Calculated properties

According to PBEsol, TaNiSi (F-43m) (-1% (001) biaxial strain) has a lowest optical phonon frequency at Γ (imaginary shown as negative) of 237.6 cm^-1, a phonon-limited in-plane resistivity ρab at room temperature of 58.19 μΩ cm, a c-axis ρe-ph at room temperature of 60.79 μΩ cm, an electron-phonon coupling strength λ of 1.074 and an electron MFP at room temperature of 1.769 nm.
At the PET-OMAD-S+D3(BJ) (machine-learned potential) level, Cs2GeClBr5 (I4mm) shows a bulk elastic modulus of 17 GPa.
At the PET-OMAD-S (machine-learned potential) level, Ba2RhTaO6 (Fm-3m) shows a bulk elastic modulus of 176 GPa.
At the HSE06 level, Co3Si (Pm-3m) shows a volume per atom of 11.5 Å³ per atom.
At the MACE-MPA-0 (machine-learned potential) level, PdSe2F (C222_1) (remark: without LO-TO splitting) shows a highest Γ-point phonon frequency of 289 cm^-1.
According to PBEsol, RbBa2SbO (P4/mmm) (cell parameters taken from KBa2SbO) has a calculated Eg^dir of 0.160 eV.
At the vdW-DF-C09 level, Ca2Co3Au (R-3m) shows a net spin moment of 0.58 Bohr magnetons per atom.
At the HISS level, TiTaAgAl (Pmmm) shows a calculated electronic band gap of 0.00 eV.